Computed values

compound	space group	method	result
CaNiF4	I4/mcm	r2SCAN+U	Curie Weiss temperature 7.5 K
AuSnTe	Pca2_1	r2SCAN+rVV10	permittivity at 633 nm (ε1) 2.0; permittivity at 633 nm (ε2) 27
RbBiCu2F8	I422	DFT (r2SCAN)	formation energy -2.29 eV/atom
CsKNpS3	C2/c	r2SCAN+rVV10	hole mass (at 5° from c) 2.4 m_e; hole mass (along b) 12 m_e; hole mass (at 5° from the normal to the bc plane) 14 m_e
MnAuSe2	R-3m	DFT (r2SCAN)	net magnetic moment 0.00 μB/atom
C4H12N4O6	C2/c	r2SCAN+rVV10	energy above hull 434 meV/atom; cohesive energy 4.02 eV/atom; density 1.64 g/cm³
Ag3Br3F	Cmcm	r2SCAN+rVV10	states at the Fermi level 0.49 per eV per atom
AgBiSCl2	Cmcm	DFT (r2SCAN)	bulk over shear modulus 2.50; longitudinal sound speed 3.36 km/s; transverse sound speed 1.72 km/s; mean sound speed 1.92 km/s; Debye temperature 198 K; minimum lattice thermal conductivity 0.45 W/(m K)
C17H18OS2	Iba2	r2SCAN+rVV10	computed band gap 3.29 eV
SrMg2Pd3	P6/mmm	DFT (r2SCAN)	nearest neighbours (Mg–Pd) 2.64 Å; nearest neighbours (Sr–Mg) 3.36 Å
LaMnC	P-1	DFT (r2SCAN)	resistivity times mean free path along worst axis 162 ×10⁻¹⁶ Ω m²
Hf2NiPdCu2Ga2	P-4m2	DFT (r2SCAN)	reflectance (450 nm) 41 %; reflectance (550 nm) 44 %; reflectance (633 nm) 49 %; reflectance (650 nm) 51 %